Calculated properties

We ran AM05 on tetragonal ZnAuZr2 in #123 and found that its enthalpy of formation is -0.38 eV/atom.